DFT results

1. YLu3Co4C4 in I-42m: HSE06 (remark: doubtful) ΔE_mix vs. P42/mmc YCoC and P42/mmc LuCoC 1.241 meV per atom